{"formula": "clean Ru(0001)", "case": "reaction HfCpCl3 → C5H4Cl3Hf* + H* (by C-H scission; HfCpCl3 = trichloro(cyclopentadienyl)hafnium) at a full inhibitor layer of acetylacetone (enol) (bound by Hacac → C5H7O2* + ½ H2; 2.5 per nm²), 1.57 nm² cell", "xc": "r2SCAN+rVV10", "remark": "the inhibitors move aside, over an unknown barrier", "QTAIM charge of the reacting Ru atom at the transition state [e]": 0.10, "QTAIM charge of the reacting C atom at the transition state [e]": -0.29, "QTAIM charge of the reacting H atom at the transition state [e]": -0.03}
{"formula": "bare C54-TiSi2(001)", "case": "reaction Ru(dmpd)2 → Ru(dmpd)* + dmpd* (with further changes of bonds; Ru(dmpd)2 = bis(2,4-dimethylpentadienyl)ruthenium), 1.57 nm² cell", "xc": "r2SCAN+rVV10", "remark": "other bonds change too; the saddle may be that of another motion; the slab has a lower form", "QTAIM charge of the reacting Ru atom at the transition state [e]": -0.50}
{"formula": "disordered RuO2 layer on Ru(0001), with 3.8 OH per nm² (a model of ruthenium's native oxide)", "case": "reaction BuSH → SBu* + H* (by S-H scission; BuSH = butanethiol), 1.57 nm² cell", "xc": "r2SCAN+rVV10", "remark": "one patch of a glass that a learned potential made", "QTAIM charge of the reacting Ru atom at the transition state [e]": 1.20, "QTAIM charge of the reacting O atom at the transition state [e]": -0.96, "QTAIM charge of the reacting S atom at the transition state [e]": -0.17, "QTAIM charge of the reacting H atom at the transition state [e]": 0.32}
{"formula": "clean Cu(111)", "case": "reaction RuO4 → RuO3* + O* at a full inhibitor layer of methanethiol (bound by MeSH → CH3S* + ½ H2; 6.1 per nm²), less one molecule per cell,, 1.48 nm² cell", "xc": "r2SCAN+rVV10", "remark": "an unconfirmed saddle; the inhibitors move aside, over an unknown barrier", "QTAIM charge of the reacting Ru atom at the transition state [e]": 1.58, "QTAIM charge of the reacting O atom at the transition state [e]": -1.07}
{"formula": "amorphous TiO2 with 4.1 OH per nm², carrying the product of O-H* + Ru(EtCp)2 → O-Ru(EtCp)* + EtCpH", "case": "reaction Ru(EtCp)* + H2 → RuH* + EtCpH, 1.46 nm² cell", "xc": "r2SCAN+rVV10", "remark": "one patch of a glass that a learned potential made; the saddle may be that of another motion", "QTAIM charge of the reacting Ru atom at the transition state [e]": 0.83}
{"formula": "Mo(110)-(2×1)-O (0.5 ML, threefold hollow sites)", "case": "reaction RuO4 → RuO3* + O*, 1.12 nm² cell", "xc": "r2SCAN+rVV10", "remark": "other bonds change too", "QTAIM charge of the reacting Ru atom at the transition state [e]": 1.42, "QTAIM charge of the reacting O atom at the transition state [e]": -1.07}
{"formula": "clean Ta(110)", "case": "reaction Ru(dmbd)(CO)3 → Ru(dmbd)(CO)2* + CO* (dissociative adsorption; dmbd = 2,3-dimethylbutadiene), 1.23 nm² cell", "xc": "r2SCAN+rVV10", "qB(reacting Ru, TS) [e]": 0.59, "qB(reacting C, TS) [e]": -0.08}
{"formula": "RuAl(110) surface carrying 9.0 F atoms per nm² on its terrace", "case": "etch step *AlF2 + *F → AlF3(g) (the Al is an adatom, and takes F from the terrace), 1.00 nm² cell", "xc": "r2SCAN+rVV10", "remark": "other bonds change too; r2SCAN+rVV10's magnetism here may be an artefact", "Bader atomic charge of the reacting ruthenium atom in the transition-state structure [e]": -1.59, "Bader atomic charge of the reacting fluorine atom in the transition-state structure [e]": -0.87}
{"formula": "clean Co(0001)", "case": "reaction Ru(tmm)(CO)3 → Ru(tmm)(CO)2* + CO* (Ru(tmm)(CO)3 = tricarbonyl(trimethylenemethane)ruthenium) at a full inhibitor layer of (dimethylamino)trimethylsilane (bound by SiMe3(NMe2) → SiC5H14N* + ½ H2; 2.0 per nm²), 1.47 nm² cell", "xc": "r2SCAN+rVV10", "remark": "the inhibitors move aside, over an unknown barrier", "QTAIM charge of the reacting Ru atom at the transition state [e]": 0.63, "QTAIM charge of the reacting C atom at the transition state [e]": 0.57}